First-principles data

* TiN (100), bare, reaction Ru(tmm)(CO)3 → Ru(tmm)(CO)2* + CO* (Ru(tmm)(CO)3 = tricarbonyl(trimethylenemethane)ruthenium) at a full inhibitor layer of isopropanol (bound by iPrOH → C3H7O* + ½ H2; 5.0 per nm²), less one molecule per cell,, at a gas pressure of 10 Pa, in a 1.78 nm² simulation cell: transition-state theory on optB88-vdW//r2SCAN+rVV10 (remark: not checked against measurements; from a constrained structure, not a true saddle; the top may be a constrained point on the way into the layer; with estimated vibrations) log10 of the backward rate constant (s⁻¹) at 250 °C 7.3
* clean molybdenum (110) surface, reaction Mo(CO)6 → Mo(CO)5* + CO* at a full inhibitor layer of 2,2,6,6-tetramethyl-3,5-heptanedione (enol) (bound by Hthd → C11H19O2* + ½ H2; 1.3 per nm²), at a gas pressure of 10 Pa, in a 1.54 nm² simulation cell: transition-state theory on rev-vdW-DF2//r2SCAN+rVV10 (remark: not checked against measurements; from a constrained structure, not a true saddle; the rate leaves out the wait in a deeper state, so may be far too fast; the top may be a constrained point on the way into the layer; with estimated vibrations) log10 of the backward rate constant (s⁻¹) at 250 °C -24.6, log10 of the reactive sticking coefficient at 250 °C -4.9
* amorphous Al2O3 with 7.2 OH per nm², reaction O-H* + GaCl3 → O-GaCl2* + HCl, 1.11 nm² cell, gas at 10 Pa: transition-state theory on ωB97M-V//r2SCAN+rVV10 (remark: r2SCAN+rVV10 missed its lab check on sticking probabilities; one patch of a glass that a learned potential made; other bonds change too; the saddle covers only part of the step; the slab has a lower form) log10 of the backward rate constant (s⁻¹) at 250 °C 9.6
* bare Ru(0001), reaction C2H5S2* → C2H4 + HS* + S* at a full inhibitor layer of 1,2-ethanedithiol (bound by ethanedithiol → C2H5S2* + ½ H2; 3.2 per nm²), 1.57 nm² cell: transition-state theory on r2SCAN+rVV10 (remark: this method missed its lab check on layers' densities and losses; other bonds change too; the products may lie far above their lowest places; with estimated vibrations) log10 of the backward rate constant (s⁻¹) at 250 °C -2.6
* clean tungsten (110) surface, reaction 2 SiC4H11O3* → SiC4H10O3* + C4H10 + SiH2O3* at a full inhibitor layer of butyltrihydroxysilane (bound by Si(nBu)(OH)3 → SiC4H11O3* + ½ H2; 5.4 per nm²), 1.48 nm² supercell: transition-state theory on r2SCAN+rVV10 (remark: this method missed its lab check on layers' densities and losses; other bonds change too; the products may lie far above their lowest places; with estimated vibrations) log10 of the backward rate constant (s⁻¹) at 250 °C -10.9
* Si0.5Ge0.5(100)-(2×1):H (1 H per dimer atom), reaction Ge-H* + MoOCl4 → Ge-MoOCl3* + HCl, at a gas pressure of 10 Pa, in a 1.22 nm² simulation cell: transition-state theory on rev-vdW-DF2//r2SCAN+rVV10 (remark: this method missed its lab check on sticking probabilities; one random arrangement of the alloy; with estimated vibrations) log10 of the backward rate constant (s⁻¹) at 250 °C 6.6, log10 of the reactive sticking coefficient at 250 °C -4.3
* bare Pt(111), reaction Hf(NMe2)4 → C8H23HfN4* + H* (by C-H scission; Hf(NMe2)4 = tetrakis(dimethylamido)hafnium) at a full inhibitor layer of butanal (bound by butanal → C4H7O* + ½ H2; 5.4 per nm²), 1.67 nm² cell, gas at 10 Pa: transition-state theory on r2SCAN+rVV10 (remark: not checked against measurements; a product has no bond to the surface, and might desorb; an unconfirmed saddle; the inhibitors move aside, over an unknown barrier; the reference layer relaxed to a lower form; with estimated vibrations) log10 of the backward rate constant (s⁻¹) at 250 °C 7.5
* hydroxylated m-HfO2(-111) (2.3 terminal OH/nm², 2.3 bridging OH/nm²), reaction Ru(tmm)(CO)3 → RuC7H6O3* (in which the surface's O-H bond parts; Ru(tmm)(CO)3 = tricarbonyl(trimethylenemethane)ruthenium) at a full inhibitor layer of (dimethylamino)trimethylsilane (bound by SiMe3(NMe2) + H* → SiC3H9* + C2H7N; 3.1 per nm²), at a gas pressure of 10 Pa, in a 1.31 nm² simulation cell: transition-state theory on rev-vdW-DF2//r2SCAN+rVV10 (remark: not checked against measurements; a higher saddle may lie on the way; other bonds change too; with estimated vibrations) log10 of the backward rate constant (s⁻¹) at 250 °C 10.6
* hydroxylated h-La2O3(0001) with 10.0 OH nm⁻², reaction Ru(tmm)(CO)3 → RuC7H6O3* (in which the surface's O-H bond parts; Ru(tmm)(CO)3 = tricarbonyl(trimethylenemethane)ruthenium) at a full inhibitor layer of aniline (bound by aniline + OH* → C6H6N* + H2O; 3.3 per nm²), at a gas pressure of 10 Pa, in a 1.20 nm² simulation cell: transition-state theory on ωB97M-V//r2SCAN+rVV10 (remark: not checked against measurements; includes a rearrangement of the surface; other bonds change too; the inhibitors move aside, over an unknown barrier; the slab has a lower form; the surface has many forms, and lower ones may exist; with estimated vibrations) log10 of the backward rate constant (s⁻¹) at 250 °C -2.9
* clean copper (111) surface, reaction C4H7O2* + H2O → nPrCOOH + OH* at a full inhibitor layer of butanoic acid (bound by nPrCOOH → C4H7O2* + ½ H2; 6.1 per nm²), at a gas pressure of 10 Pa, in a 1.48 nm² simulation cell: transition-state theory on r2SCAN+rVV10 (remark: this method missed its lab check on layers' densities and losses; a higher saddle may lie on the way; a lower path may exist; may be too slow, as its settled product isn't used) log10 of the backward rate constant (s⁻¹) at 250 °C 8.8, log10 of the reactive sticking coefficient at 250 °C -7.8
* clean (001) surface of C54-type TiSi2, reaction Hf(NMe2)4 → C8H23HfN4* + H* (by C-H scission; Hf(NMe2)4 = tetrakis(dimethylamido)hafnium) at a full inhibitor layer of 3-hexyne (bound by hexyne → C6H9* + H*; 2.6 per nm²), at a gas pressure of 10 Pa, in a 1.57 nm² simulation cell: transition-state theory on rev-vdW-DF2//r2SCAN+rVV10 (remark: not checked against measurements; a product has no bond to the surface, and might desorb; the slab has a lower form; with estimated vibrations) log10 of the backward rate constant (s⁻¹) at 250 °C 10.9
* Si(100)-(2×1) with two H per dimer, one on each dimer atom, reaction MoO2(acac)2 → MoC10H14O5* + O* (MoO2(acac)2 = bis(acetylacetonato)dioxomolybdenum), at a gas pressure of 10 Pa, in a 2.36 nm² simulation cell: transition-state theory on HSE06-D3(BJ)//r2SCAN+rVV10 (remark: r2SCAN+rVV10 missed its lab check on sticking probabilities; other bonds change too) log10 of the backward rate constant (s⁻¹) at 250 °C -4.5
* amorphous Si3N4 with 4.3 NH2 and 4.3 NH per nm², reaction N-H* + HfCl4 → N-HfCl3* + HCl at a full inhibitor layer of (3-aminopropyl)triethoxysilane (bound by APTES → SiC9H22NO3* + H*; 1.7 per nm²), 1.16 nm² cell, gas at 10 Pa: transition-state theory on r2SCAN+rVV10 (remark: not checked against measurements; its edge-sharing tetrahedra may be unusually reactive; one patch of a glass that a learned potential made; other bonds change too; the reference layer relaxed to a lower form; the slab has a lower form; with estimated vibrations) log10 of the backward rate constant (s⁻¹) at 250 °C 9.0, Ea,des of the gaseous product at 250 °C (Arrhenius) 0.79 eV, log10 of the pre-exponential of the product desorption step in s⁻¹ at 250 °C 15.8, log10 k in s⁻¹ for the product desorption step at 250 °C 8.2
* amorphous MoO3 with 4.1 OH/nm² (model of the native oxide on Mo), reaction Ru(tmm)(CO)3 → Ru(tmm)(CO)2* + CO (Ru(tmm)(CO)3 = tricarbonyl(trimethylenemethane)ruthenium) at a full inhibitor layer of 3-hexyne (bound by hexyne + H* → C6H11*; 2.7 per nm²), at a gas pressure of 10 Pa, in a 1.46 nm² simulation cell: transition-state theory on HSE06-D3(BJ)//r2SCAN+rVV10 (remark: not checked against measurements; an unconfirmed saddle; one patch of a glass that a learned potential made; with estimated vibrations) log10 of the backward rate constant (s⁻¹) at 250 °C 9.4
* bare NiAl(110), reaction MoO2Cl2 → MoO2Cl* + Cl* at a full inhibitor layer of butanethiol (bound by BuSH → C4H9S* + ½ H2; 6.5 per nm²), 0.92 nm² cell, gas at 10 Pa: transition-state theory on rev-vdW-DF2//r2SCAN+rVV10 (remark: not checked against measurements; a product has no bond to the surface, and might desorb; an inhibitor lifts off the surface, over an unknown barrier; from a constrained structure, not a true saddle; includes a rearrangement of the surface; the inhibitors move aside, over an unknown barrier; the top may be a constrained point on the way into the layer; with estimated vibrations) log10 of the backward rate constant (s⁻¹) at 400 °C 1.5
* clean cobalt (0001) surface, reaction MoCl5 → MoCl5* (between the inhibitors) at a full inhibitor layer of ethanol (bound by EtOH → C2H5O* + ½ H2; 5.4 per nm²), at a gas pressure of 10 Pa, in a 1.47 nm² simulation cell: transition-state theory on rev-vdW-DF2//r2SCAN+rVV10 (remark: not checked against measurements; from a constrained structure, not a true saddle; the inhibitors move aside, over an unknown barrier; the top may be a constrained point on the way into the layer; with estimated vibrations) log10 of the backward rate constant (s⁻¹) at 400 °C 11.1
* hydroxylated monoclinic ZrO2(-111), with 4.5 bridging OH per nm², reaction MoCl5 → MoCl4* + Cl* at a full inhibitor layer of butanal (bound by butanal + H* → C4H9O*; 3.0 per nm²), less one molecule per cell,, 1.33 nm² cell, gas at 10 Pa: transition-state theory on r2SCAN+rVV10 (remark: not checked against measurements; an unconfirmed saddle; in the adsorbed product the ligand only bridges to the surface; other bonds change too; the true top may be higher; with estimated vibrations) log10 of the backward rate constant (s⁻¹) at 400 °C 8.0